According to HSE06, rock-salt SrO [Fm-3m] has a computed widest gap near the Fermi level of 4.763 eV and a computed gap between filled and empty levels of 4.763 eV. When it is measured, the band gap is 5.8 eV.